- AlGa6InP8 (#6): PET-OMAD-S (machine-learned potential) volume 20.8 Å³ per atom
- matlockite-type ClFSr, oxygen atom occupying a fluorine lattice site, x_O = 12.5%: WC calculated widest gap near the Fermi level 4.718 eV, calculated gap between filled and empty levels 0.320 eV